First-principles data

Calculations on orthorhombic Ga$_2$GeMgN$_4$(110) surface [Pmn2$_1$, #31] with r²SCAN (remark: about 0.6 eV more on a face of like energy) yield an E$_{vac}$ − E$_{CBM}$ (semilocal DFT) of 2.68 eV and an E$_{vac}$ − E$_{VBM}$ (semilocal DFT) of 5.48 eV.

Calculations on monoclinic CaHNaO$_4$Si(10$\bar{1}$) surface [P2$_1$, #4] with r²SCAN yield an E$_{vac}$ − E$_{CBM}$ (semilocal DFT) of 0.51 eV and an E$_{vac}$ − E$_{VBM}$ (semilocal DFT) of 5.76 eV.

Calculations on the (001) facet of monoclinic barium tellurite (BaTeO$_3$) [P2$_1$/m, #11] with r²SCAN+rVV10 yield an E$_{vac}$ − E$_{CBM}$ (semilocal DFT) of 2.20 eV and an E$_{vac}$ − E$_{VBM}$ (semilocal DFT) of 5.24 eV.

Calculations on the (110) surface of AgMg2GaTe4 [I-42m] with r²SCAN+rVV10 yield an E$_{vac}$ − E$_{CBM}$ (semilocal DFT) of 3.79 eV and an E$_{vac}$ − E$_{VBM}$ (semilocal DFT) of 5.66 eV.

Calculations on the (010) facet of orthorhombic lithium calcium orthosilicate (Li$_2$CaSiO$_4$) [Pmn2$_1$, #31] with r²SCAN+rVV10 yield an E$_{vac}$ − E$_{CBM}$ (semilocal DFT) of 0.35 eV and an E$_{vac}$ − E$_{VBM}$ (semilocal DFT) of 6.14 eV.

Calculations on hexagonal GaLuO$_3$(11$\bar{2}$0) surface [P6$_3$cm, #185] with r²SCAN+rVV10 yield an E$_{vac}$ − E$_{CBM}$ (semilocal DFT) of 3.02 eV and an E$_{vac}$ − E$_{VBM}$ (semilocal DFT) of 6.36 eV.

Calculations on orthorhombic CsI$_7$La$_2$(130) surface [Cmmm, #65] with r²SCAN+rVV10 (remark: about 0.5 eV less on a face of like energy; the crystal distorts in a learned potential) yield an E$_{vac}$ − E$_{CBM}$ (semilocal DFT) of 3.87 eV and an E$_{vac}$ − E$_{VBM}$ (semilocal DFT) of 6.37 eV.

With r²SCAN, we obtain for K2NiF4-type dibarium stannate(001) surface an E$_{vac}$ − E$_{CBM}$ (semilocal DFT) of 0.58 eV and an E$_{vac}$ − E$_{VBM}$ (semilocal DFT) of 3.98 eV.

With r²SCAN+rVV10, we obtain for the (001) surface of Zn3(AsO4)2 [P21/c] (remark: a learned potential puts a cut that couldn't be used 0.13 J/m² lower) an E$_{vac}$ − E$_{CBM}$ (semilocal DFT) of 4.38 eV and an E$_{vac}$ − E$_{VBM}$ (semilocal DFT) of 7.38 eV.

Calculations on monoclinic BiO$_4$Sc(101) surface [P2/c, #13] with r²SCAN+rVV10 (remark: about 1.3 eV less on a face of like energy) yield an E$_{vac}$ − E$_{CBM}$ (semilocal DFT) of 5.50 eV and an E$_{vac}$ − E$_{VBM}$ (semilocal DFT) of 7.09 eV.

Calculations on cubic BaMgO$_6$SrW(110) surface [F$\bar{4}$3m, #216] with r²SCAN (remark: about 0.5 eV less on a face of like energy) yield an E$_{vac}$ − E$_{CBM}$ (semilocal DFT) of 2.88 eV and an E$_{vac}$ − E$_{VBM}$ (semilocal DFT) of 6.26 eV.

With r²SCAN, we obtain for orthorhombic BiLa$_3$O$_7$(011) surface [Cmcm, #63] an E$_{vac}$ − E$_{CBM}$ (semilocal DFT) of 4.06 eV and an E$_{vac}$ − E$_{VBM}$ (semilocal DFT) of 5.89 eV.

Calculations on the (110) facet of tetragonal zinc carbodiimide (ZnCN$_2$) [I$\bar{4}$2d, #122] with r²SCAN+rVV10 yield an E$_{vac}$ − E$_{CBM}$ (semilocal DFT) of 3.10 eV and an E$_{vac}$ − E$_{VBM}$ (semilocal DFT) of 6.91 eV.

Calculations on tetragonal CdSnTe$_4$Tl$_2$(110) surface [I$\bar{4}$2m, #121] with r²SCAN+rVV10 (remark: about 1.0 eV more on a face of like energy) yield an E$_{vac}$ − E$_{CBM}$ (semilocal DFT) of 3.83 eV and an E$_{vac}$ − E$_{VBM}$ (semilocal DFT) of 4.36 eV.

Calculations on trigonal La$_{10}$MgO$_{30}$Ti$_7$(11$\bar{2}$0) surface [P3, #143] with r²SCAN+rVV10 (remark: a learned potential puts a cut that couldn't be used 0.13 J/m² lower) yield an E$_{vac}$ − E$_{CBM}$ (semilocal DFT) of 3.62 eV and an E$_{vac}$ − E$_{VBM}$ (semilocal DFT) of 6.31 eV.

With r²SCAN+rVV10, we obtain for monoclinic AgGaS$_3$Zn(010) surface [Cm, #8] an E$_{vac}$ − E$_{CBM}$ (semilocal DFT) of 4.39 eV and an E$_{vac}$ − E$_{VBM}$ (semilocal DFT) of 5.67 eV.